## gas-phase dissociation GaH3(py) → GaH3 + pyridine, py: pyridine
ωB97M-V//ωB97X-D3(BJ) results
remark: not checked against measurements
bond strength (BDE, 0 K): 0.92 eV